First-principles data

BaTi6Tc4Bi2 (space group P4/mmm), (001) surface / r2SCAN / work function: 1.44 eV
KPt2Sn (space group Pmmn, No. 59), (001) slab / r2SCAN / work function: 1.38 eV
Au2Sc (space group I4/mmm, No. 139), (110) slab / r2SCAN / work function: 4.25 eV
Bi2CuNi (space group P-3m1, No. 164), (11-20) slab, non-spin-polarized / r2SCAN / work function: 4.36 eV
Ge4SrY3 (space group Pmmn, No. 59), (001) slab / r2SCAN / work function: 2.24 eV
titanium diboride (space group I4_1/amd, No. 141), (110) slab / PBEsol / work function: 4.29 eV; vs experiment: TiB2 (P6/mmm): work function 3.95 eV (probably effective work function, thermionic emission)
Ca3CrN3 (space group P6_3/m, No. 176), (10-12) slab, non-spin-polarized / r2SCAN / work function: 2.52 eV
Au14Ba13Bi14 (space group P-3, No. 147), (0001) slab / r2SCAN / work function: 1.88 eV